Computed values

Formula, Theory, Remark, Activation energy (Ea) relative to the adsorbed reactant state [eV]
elementary step CH3CCHCCH3* → CH3CCHCCH2* + H* on the Al/Cu-terminated θ-CuAl2(101) surface, optB88-vdW//rev-vdW-DF2, the same calculation in rev-vdW-DF2 missed its lab check; the surface itself rearranges, 1.04